Simulation summary

According to r2SCAN+rVV10, NaScS2 (#166) has a computed bandgap energy of 2.01 eV.
According to PBE, VP2O7 (#2) has a largest local moment of 0.75 μB, a μ0M of 0.09 T and a magnetic energy difference ΔE = E_other − EFM (lowest-energy other order) of 0.0 meV per magnetic atom.
According to HSE06+D3, KOH·H2O (P21) has a computed bandgap energy of 6.36 eV.
According to HSE06, KTaSe3 (C2221) has a heat of formation of -1.05 eV atom⁻¹.
At the r2SCAN level, EuGaO3 (Pnma) shows an atomic volume of 11.3 Å³ per atom.
At the r2SCAN level, Pd2BeSi (P21) (no spin) shows an atomic volume of 12.7 Å³ per atom.
At the HSEsol level, Cu4TiS4 (I-42m) shows a computed Eg^dir of 2.42 eV, a ρ of 4.51 g/cm³ and a decomposition energy ΔEd (compound minus competing phases) of 90 meV per atom.
According to r2SCAN, La2Ni12Si5 (R-3m) (no spin) has a heat of formation of -0.41 eV atom⁻¹.
According to r2SCAN, NaV2O4 (#63) (treated as non-magnetic) has a ρ of 4.68 g/cm³, a cohesive energy of 5.53 eV atom⁻¹ and a total density of states (TDOS) at EF of 0.519 per eV per atom.
According to the Wannier-Mott model (on r2SCAN's masses and permittivity), wurtzite ZnS (#186) has a computed excitonic binding energy entering the optical bandgap of 0.07 eV.
At the PBE level, MnNi5Pd2 (#71) shows a largest local moment of 3.55 μB, a μ0M of 0.91 T, a spin polarization ratio at the Fermi energy (absolute value) of 69 % and a magnetic energy difference ΔE = E_other − EFM (lowest-energy other order) of 36 meV per magnetic atom.
At the r2SCAN level, LuOCl (#12) shows an ε_elec from r2SCAN of 3.23.
At the r2SCAN+U level, Zn2MnO3 (P31m) shows a heat of formation of -1.79 eV atom⁻¹.
At the r2SCAN level, Sr2ScIrO6 double perovskite shows a ρ of 6.64 g/cm³, a decomposition energy ΔEd (compound minus competing phases) of -55 meV per atom, a cohesive energy of 5.81 eV atom⁻¹ and a total density of states (TDOS) at EF of 0.29 per eV per atom.
At the r2SCAN level, Li4NiPtSb2 (#122) shows a heat of formation of -0.61 eV atom⁻¹.
At the r2SCAN+rVV10 level, Mn14Ni8Si7 (#225) shows a heat of formation of -0.38 eV atom⁻¹.
According to r2SCAN+rVV10, KPbNbTcO6 (#99) has a heat of formation of -2.20 eV atom⁻¹.
According to r2SCAN, LaPt2Sn2 (P4/nmm) has a ρ of 11.19 g/cm³, a decomposition energy ΔEd (compound minus competing phases) of 15 meV per atom, a cohesive energy of 5.34 eV atom⁻¹ and a total density of states (TDOS) at EF of 0.53 per eV per atom.
According to r2SCAN, PtS (P42/mmc) has a heat of formation of -0.55 eV atom⁻¹. In experiments on PtS (P42/mmc), the formation enthalpy is -81.6 kJ/mol (cooperite).
According to PBE, Li8Al (P-3m1) has a heat of formation of -0.04 eV atom⁻¹.
According to PBE, Cu2MgS2 (P-3m1) has a heat of formation of -0.60 eV atom⁻¹.
According to r2SCAN, NiTaS2 (#186) (treated as non-magnetic) has a bulk elastic modulus of 154 GPa.
According to r2SCAN+D3, Ca(OH)2 (#31) has a magnetic moment per atom of 0.00 Bohr magnetons per atom.
According to r2SCAN, TiV2O7 (Amm2) has a ρ of 2.07 g/cm³, a decomposition energy ΔEd (compound minus competing phases) of 68 meV per atom and a cohesive energy of 6.07 eV atom⁻¹.